Compound & Symmetry & Theory & Remark & Energy of mixing from PbTiO3 and GeTiO3 in the P4mm structure [meV/atom] \\
\hline
PbGeTi$_2$O$_6$ & I4mm & DFT (PBE) & doubtful: the cell and its end members may not have kept one structure & -20.49 \\